According to DFT-PBEsol, the neutral Sn vacancy (V_Sn) (site 3 of 4) in Sr3Cu2Sn7 (P2/m) (24-atom supercell, referenced to the pure elements) (remark: doubtful) has an E_form of 1.15 eV.

According to MACE-MPA-0 (machine-learned potential), a neutral Sn vacancy (site 1 of 2) in Sn3GeO8 (C222) (36-atom cell, from the pure elements) has an E_form of 10.07 eV.

At the DFT-r2SCAN level, neutral Ta on the Mo site (Ta_Mo) in Ta2MoSi2C5 (P3m1) (40-atom supercell, referenced to the pure elements) shows an E_form of -1.08 eV.

According to MACE-MPA-0+D3(BJ) (machine-learned potential), the neutral O vacancy (V_O) in Sr6Sn2O (P2_1/c) (36-atom supercell, referenced to the pure elements) has an E_form of 6.55 eV.

According to DFT-PBEsol, the neutral As vacancy (V_As) (site 1 of 3) in ordered InP0.25As0.75 (Pmn2_1) (32-atom supercell, referenced to the pure elements) (remark: doubtful) has an E_form of 2.17 eV.

According to DFT-PBEsol, a neutral Mo interstitial in W3MoS2Se6 (P-6m2) (36-atom cell, from the pure elements) (remark: doubtful: it includes the strain energy of another functional's geometry) has an E_form of 3.09 eV.

According to DFT-HSE06, the neutral Mo vacancy (V_Mo) (site 1 of 2) in NbMo5Pt2 (P-4m2) (32-atom supercell, referenced to the pure elements) (remark: doubtful: it includes the strain energy of another functional's geometry) has an E_form of 1.87 eV.

At the DFT-PBEsol level, the neutral Ge vacancy (V_Ge) (site 1 of 2) in Nb5SnGe2 (Fmmm) (32-atom supercell, referenced to the pure elements) shows an E_form of 3.10 eV.